Computed values

When ScCo2CP (space group Cmcm) is calculated with DFT (r2SCAN), the N(EF) is 0.68 per eV per atom.

When rhombohedral TlAmTe2 (space group R-3m, no. 166) is calculated with r2SCAN+rVV10, the N(EF) is 0.67 per eV per atom.